First-principles data

MnCu3 (P4/mmm) / r²SCAN / mean atomic volume: 12.2 Å³ per atom
rhombohedral Ag$_{3}$Au$_{2}$In (R32, #155) / phonons alone in r²SCAN, at 300 K / r2SCAN electron mean free path at 300 K: 14.5 nm
monoclinic V$_{2}$W$_{2}$FeB$_{4}$ (C2/m, #12), gap: HSE06 / r²SCAN, with independent particles / layer thickness d (OD = 3, λ = 193 nm): 46 nm / film refractive index at 193 nm: 1.92 / Im(ñ) of the film at 193 nm: 2.28
cubic Sr$_{3}$Hg$_{3}$Sb$_{4}$ (I$\bar{4}$3d, #220), temperature: 300 / PBEsol / κ$_{L}$ in the highest-conductivity direction (BTE, PBEsol, 300 K): 0.69 W/(m·K) / average κ$_{L}$ at 300 K without isotope scattering (PBEsol, phonon BTE): 0.69 W/(m·K) / relative contribution of four-phonon processes to the scattering of heat-carrying modes at 300 K, from the Boltzmann transport equation with the PBEsol functional: 11.3 % / MFP above which phonons contribute half of κ$_{L}$ at 300 K from the Boltzmann transport equation with PBEsol: 28.9 nm / κ$_{lat}$ (a axis, 300 K, PBEsol BTE): 0.69 W/(m·K) / BTE-calculated LTC parallel to the b axis at 300 K using the PBEsol functional: 0.69 W/(m·K)
tetragonal TcC (I4$_{1}$md, #109) / r²SCAN / B$_{0}$: 387 GPa
cubic Ba$_{2}$HfZrO$_{6}$ (Fm$\bar{3}$m, #225) / r²SCAN / E$_{f}$: -3.64 eV per atom
MnSi4P5 (P1) / r²SCAN / G-modulus: 90 GPa / E-modulus: 214 GPa
NiAs-type MgTe (P63/mmc), temperature: 300 / r²SCAN / largest eigenvalue of κ$_{lat}$ (r2SCAN, phonon BTE, T = 300 K): 3.30 W/(m·K) / isotopically pure average lattice thermal conductivity at 300 K (r2SCAN, BTE): 2.59 W/(m·K) / r2SCAN four-phonon scattering fraction for heat-carrying modes at 300 K: 9 % / Λ$_{50}$ at 300 K (phonon BTE, r2SCAN): 11.9 nm / κ$_{L}$ along a at 300 K (BTE, r2SCAN): 2.18 W/(m·K) / κ$_{ph}$(300 K) parallel to b from the Peierls–Boltzmann equation at the r²SCAN level: 2.18 W/(m·K)
trigonal KBe$_{2}$AlO$_{4}$ (P$\bar{3}$m1, #164) / r²SCAN / G-modulus: 119 GPa / E-modulus: 289 GPa
SrNd2B15H2 (I4/mmm) / r²SCAN / E$_{f}$: -0.53 eV per atom
cubic TaVIr$_{6}$ (Fm$\bar{3}$m, #225) / r²SCAN / total magnetic moment per atom: 0.00 μB per atom
triclinic (NO)(PF$_{5}$)(PF$_{6}$) (P1, #1) / r²SCAN+rVV10 / G-modulus: 4 GPa / E-modulus: 12 GPa
Sn2TaSe2 (Fmm2) / r²SCAN / minimum plasma energy over polarizations: 2.66 eV / ratio of the two largest principal plasma energies (smaller/larger): 0.85 / flat-surface solar absorptance: 35 % / T$_{vis}$ (daylight, 10 nm thick film): 35 % / plasmonic FOM (−Re ε/Im ε) at 633 nm: 0.59 / reflectivity at 633 nm: 63 %
orthorhombic Zn$_{4}$Sn$_{3}$O$_{10}$ (Pmn2$_{1}$, #31) / r²SCAN / total magnetic moment per atom: 0.00 μB per atom
orthorhombic HoRuGe (Pnma, #62) / r²SCAN / G-modulus: 51 GPa / E-modulus: 137 GPa
tetragonal LaMgBiO (P4/nmm, #129) / HSE06 / mean atomic volume: 23.6 Å³ per atom
YZn3 (Pnma) / phonons alone in r²SCAN, at 300 K / r2SCAN electron mean free path at 300 K: 5.4 nm
monoclinic RbLuF$_{4}$ (P2$_{1}$/m, #11) / r²SCAN / mean atomic volume: 16.7 Å³ per atom
cubic MgNi(210) surface (Pm$\bar{3}$m, #221) / r²SCAN / γ$_{surf}$: 1.61 J m-2
rhombohedral NiPdO$_{3}$ (R$\bar{3}$, #148), start: r²SCAN / G0W0 from r²SCAN / r2SCAN+G0W0 band gap: 2.00 eV / smallest direct QP gap between same-spin bands from single-shot GW on r2SCAN: 2.07 eV / CBM spin splitting (G0W0, r²SCAN starting point): 0.00 eV / VBM spin splitting from G0W0 with an r2SCAN starting point: 0.00 eV
orthorhombic TiVO$_{4}$ (Cmmm, #65), double counting: following, bands: r2scan, kelvin: 600, wavelength: 5000 / r²SCAN+DMFT at 600 K with no U on the anions, paramagnetic, from the conductivity under 0.5 eV / DMFT plasma frequency from the optical conductivity below 0.5 eV: 2.24 eV
trigonal Pt$_{4}$Hf$_{3}$S$_{14}$ (P$\bar{3}$, #147) / r²SCAN+rVV10 / mean atomic volume: 21.9 Å³ per atom
tetragonal CsCuGeSe$_{3}$ (P4cc, #103), temperature: 100 / Boltzmann equation in r²SCAN / mean ratio of phonon line width to phonon frequency at 100 K (DFT-BTE, r2SCAN): 1.47 % / fractional contribution of intermode tunnelling to κ$_{ph}$ at T = 100 K from the phonon Boltzmann equation in r2SCAN: 15.96 %
tetragonal La$_{2}$FeN$_{2}$ (I4/mmm, #139) / r²SCAN / mean atomic volume: 17.6 Å³ per atom
orthorhombic CsAsO$_{3}$ (Cmce, #64) / r²SCAN / calculated band-gap energy: 4.22 eV
KSn2Br5 (I4/mcm), (101) surface / r²SCAN+rVV10 / γ$_{surf}$: 0.22 J m-2
AlSbO4 (Pbcn) / r²SCAN / proportion of the positive part of the thermal expansion coefficient α at 300 K cancelled by phonons with Grüneisen parameter γ < 0, from the r2SCAN functional: 0.00 % / orientationally averaged coefficient of linear thermal expansion α$_{L}$ at 300 K from fully quasiharmonic r²SCAN calculations: 4.7 ppm/K
Ni2ZrAl (Fm-3m) / r²SCAN / density: 6.96 g/cm³ / formation energy with respect to competing phases: 34 meV per atom / cohesive energy E$_{c}$: 5.24 eV per atom / density of states at the Fermi level: 0.78 per eV per atom
hexagonal VMo$_{3}$N$_{4}$ (P6$_{3}$mc, #186) / r²SCAN / G-modulus: 187 GPa / E-modulus: 467 GPa
orthorhombic BaPr$_{2}$Cu$_{2}$ (Cmmm, #65) / r²SCAN+rVV10 / B$_{0}$: 21 GPa
chalcopyrite GaAlAs$_{2}$ / HSE06 / calculated band-gap energy: 2.08 eV
tetragonal CaGdCo$_{4}$As$_{4}$ (P4/mmm, #123) / r²SCAN (remark: the magnetic order is undecided) / total magnetic moment per atom: 1.06 μB per atom